DFT results

We ran r2SCAN+rVV10 on C4H8N2O2 (space group Pbca, orthorhombic) and found that its electrons per atom (filled shells, N 2p) is 3.8 and its band centre from the valence band top (filled shells, N 2p) is -5.34 eV.

When Sr2IrZn2 (space group C2/m) is calculated with DFT-r2SCAN, the colour CIELAB (L*) is 75, the colour CIELAB (a*) is 0.00, the colour CIELAB (b*) is 0.00 and the colour CIELAB (C*) is 0.00.